DFT results

DFT-r2SCAN gives Co diffusion by exchange with a vacancy in ZrSi2 (space group Cmcm) (on Si's site, paired with a vacancy of Si, axes c < a < b) a Bader charge of Co in the lowest-energy configuration of -1.24 e, a μ(Co) in the lowest-energy state of 0 μB, a relaxation volume in the lowest-energy state of -1.7 Å³ and a shortest Co–Si interatomic distance in the most stable configuration of 2.20 Å. DFT-r2SCAN gives Sb diffusion by exchange with a vacancy in ZrN (space group Fm-3m) (on N's site, paired with a vacancy of N) a Bader charge of Sb in the lowest-energy configuration of -1.35 e, a μ(Sb) in the lowest-energy state of 0 μB, a relaxation volume in the lowest-energy state of 23.2 Å³, a shortest Sb–Zr interatomic distance in the most stable configuration of 2.57 Å and a shortest Sb–N interatomic distance in the most stable configuration of 3.24 Å.